DFT results

| Formula | Functional | Remark | Migration energy of the S–vacancy pair on Ru sites along [1-210] [eV] | Migration energy of the S–vacancy pair on Ru sites along [10-1-2] [eV] | Em^[1-210] (S interstitial/interstitialcy) [eV] | Em^[10-1-2] (S interstitial/interstitialcy) [eV] |
|---|---|---|---|---|---|---|
| S transport along the (10-11)/[1-210] symmetric tilt grain boundary in hexagonal close-packed Ru | RPBE | the same calculation in r2SCAN missed its lab check | 1.86 | 2.51 | 1.04 | 2.47 |